Fe2Co3Ni3 (space group Pmmm)
functional: PBE
density of states N(E) averaged over approximately EF ± 0.2 eV: 0.816 states/eV per atom
electron spin polarization in an energy window around EF: -57.24 %
maximum spin magnetic moment on a single atom: 2.675 Bohr magnetons

In2GaSe3 (space group Immm)
functional: PBEsol
density of states N(E) averaged over approximately EF ± 0.2 eV: 0.352 states/eV per atom

KBi2 (space group Fd-3m)
functional: r²SCAN+rVV10
remark: doubtful: the k-mesh, or the interpolation on it, may be too coarse
density of states N(E) averaged over approximately EF ± 0.2 eV: 0.624 states/eV per atom

Ni3Zn3GaSb (space group Amm2)
functional: PW91
density of states N(E) averaged over approximately EF ± 0.2 eV: 0.413 states/eV per atom

In6GeS (space group P-6m2)
functional: LDA
density of states N(E) averaged over approximately EF ± 0.2 eV: 0.399 states/eV per atom

AuIn (space group P3m1)
functional: PBE
density of states N(E) averaged over approximately EF ± 0.2 eV: 0.377 states/eV per atom
average band velocity magnitude at EF: 8.989 10⁵ m/s

FeRu (space group Pm-3m)
functional: PW91
density of states N(E) averaged over approximately EF ± 0.2 eV: 1.393 states/eV per atom
average band velocity magnitude at EF: 3.781 10⁵ m/s
electron spin polarization in an energy window around EF: -19.44 %
G_Hill: 92.11 GPa
E_Hill: 243.0 GPa
stiffness matrix element C11: 282.7 GPa

CrMnP2S6 (space group C2), +1.5% (001) biaxial strain
functional: vdW-DF
remark: doubtful
density of states N(E) averaged over approximately EF ± 0.2 eV: 0.456 states/eV per atom
electron spin polarization in an energy window around EF: 47.94 %